[WC] B20 CoSi: volume = 10.7 Å3/atom
[PET-OMAD-S (machine-learned potential)] Cd3SSe2 in Immm, No. 71: volume = 21.5 Å3/atom